We ran r2SCAN on the 193Ir nuclear gamma resonance (NGR) spectrum of Ti6TaIr5 (space group Cmmm) and found that its mean isomer shift δ with respect to metallic iridium is 1.37 mm/s.

We ran r2SCAN on the 193Ir nuclear gamma resonance (NGR) spectrum of Y2MnIr4Ge3 (space group P-4m2) and found that its mean isomer shift δ with respect to metallic iridium is 0.33 mm/s.

We ran r2SCAN on the 193Ir nuclear gamma resonance (NGR) spectrum of Ba4TiIr2O10 (space group Cmc21) and found that its mean isomer shift δ with respect to metallic iridium is -0.79 mm/s.

We ran r2SCAN on the 193Ir nuclear gamma resonance (NGR) spectrum of RuIr3Si2 (space group Pmc21) and found that its mean isomer shift δ with respect to metallic iridium is -0.60 mm/s.

When the 193Ir Mössbauer spectrum of WRhIr2 (space group Ama2) is calculated with r2SCAN, the mean isomer shift δ with respect to metallic iridium is 0.60 mm/s.

When the 193Ir nuclear gamma resonance (NGR) spectrum of La2Ir5Cu5 (space group Pmmm) is calculated with r2SCAN, the mean isomer shift δ with respect to metallic iridium is 0.93 mm/s.

We ran r2SCAN on the 193Ir nuclear gamma resonance (NGR) spectrum of FeRu2Ir3 (space group P21/m) and found that its mean isomer shift δ with respect to metallic iridium is 0.69 mm/s.

When the 193Ir Mössbauer spectrum of Ni2Ir (space group Cm) is calculated with r2SCAN, the mean isomer shift δ with respect to metallic iridium is 0.82 mm/s.

We ran r2SCAN on the 193Ir Mössbauer spectrum of Ba2CaIr3O12 (space group C2/m) and found that its mean isomer shift δ with respect to metallic iridium is 0.81 mm/s.

When the 193Ir nuclear gamma resonance (NGR) spectrum of Cr6RuIr5 (space group Immm) is calculated with r2SCAN, the mean isomer shift δ with respect to metallic iridium is 1.22 mm/s.

When the 193Ir nuclear gamma resonance (NGR) spectrum of Mg2MnIr5B2 (space group P4/mbm) is calculated with r2SCAN, the mean isomer shift δ with respect to metallic iridium is -0.12 mm/s.

We ran r2SCAN on the 193Ir Mössbauer spectrum of La2ScIr4Ga3 (space group P-4m2) and found that its mean isomer shift δ with respect to metallic iridium is 0.81 mm/s.

When the 193Ir nuclear gamma resonance (NGR) spectrum of CaY3Ir8 (space group R3m) is calculated with r2SCAN, the mean isomer shift δ with respect to metallic iridium is 1.11 mm/s.

When the 193Ir nuclear gamma resonance (NGR) spectrum of FeRu4Ir3 (space group Pmn21) is calculated with r2SCAN, the mean isomer shift δ with respect to metallic iridium is 0.83 mm/s.

When the 193Ir nuclear gamma resonance (NGR) spectrum of V2CrIr5 (space group Pbam) is calculated with r2SCAN, the mean isomer shift δ with respect to metallic iridium is 0.90 mm/s.

We ran r2SCAN on the 193Ir Mössbauer spectrum of MgNb2Ir3 (space group P4/mmm) and found that its mean isomer shift δ with respect to metallic iridium is 0.93 mm/s.

When the 193Ir Mössbauer spectrum of Ti13Ir8Al9 (space group R3m) is calculated with r2SCAN, the mean isomer shift δ with respect to metallic iridium is 1.55 mm/s.

We ran r2SCAN on the 193Ir Mössbauer spectrum of CrFe5Ir6 (space group Immm) and found that its mean isomer shift δ with respect to metallic iridium is 0.55 mm/s.

We ran r2SCAN on the 193Ir Mössbauer spectrum of Ir3Zn5 (space group I4/mmm) and found that its mean isomer shift δ with respect to metallic iridium is -1.02 mm/s.

When the 193Ir nuclear gamma resonance (NGR) spectrum of Zr2Ir3In2 (space group R-3m) is calculated with r2SCAN, the mean isomer shift δ with respect to metallic iridium is 0.46 mm/s.

When the 193Ir nuclear gamma resonance (NGR) spectrum of Sr3IrO6 (space group P1) is calculated with r2SCAN, the mean isomer shift δ with respect to metallic iridium is 0.99 mm/s.

When the 193Ir nuclear gamma resonance (NGR) spectrum of La5Ir19P12 (space group P-62m) is calculated with r2SCAN, the mean isomer shift δ with respect to metallic iridium is -0.91 mm/s.

When the 193Ir nuclear gamma resonance (NGR) spectrum of FeRhIr3B3 (space group Pmmm) is calculated with r2SCAN, the mean isomer shift δ with respect to metallic iridium is -0.25 mm/s.

We ran r2SCAN on the 193Ir nuclear gamma resonance (NGR) spectrum of Hf2CoIrBi2 (space group Pm) and found that its mean isomer shift δ with respect to metallic iridium is 0.49 mm/s.

We ran r2SCAN on the 193Ir nuclear gamma resonance (NGR) spectrum of Ta5Ir4Pd (space group P4/mmm) and found that its mean isomer shift δ with respect to metallic iridium is 0.93 mm/s.

When the 193Ir nuclear gamma resonance (NGR) spectrum of Ir2Ga9 (space group Pc) is calculated with r2SCAN, the mean isomer shift δ with respect to metallic iridium is -0.27 mm/s.

We ran r2SCAN on the 193Ir nuclear gamma resonance (NGR) spectrum of La2Ir3Si5 (space group Ibam) and found that its mean isomer shift δ with respect to metallic iridium is 0.46 mm/s.

We ran r2SCAN on the 193Ir nuclear gamma resonance (NGR) spectrum of WCoIr2 (space group Amm2) and found that its mean isomer shift δ with respect to metallic iridium is 0.85 mm/s.

When the 193Ir nuclear gamma resonance (NGR) spectrum of TiIrGe (space group Ima2) is calculated with r2SCAN, the mean isomer shift δ with respect to metallic iridium is -0.22 mm/s.

We ran r2SCAN on the 193Ir nuclear gamma resonance (NGR) spectrum of HfTiIr2Sb2 (space group Pm) and found that its mean isomer shift δ with respect to metallic iridium is 0.48 mm/s.

When the 193Ir nuclear gamma resonance (NGR) spectrum of MgRhIr2 (space group Imma) is calculated with r2SCAN, the mean isomer shift δ with respect to metallic iridium is 0.46 mm/s.

When the 193Ir Mössbauer spectrum of Mg3Ir4Al7 (space group C2/m) is calculated with r2SCAN, the mean isomer shift δ with respect to metallic iridium is 0.81 mm/s.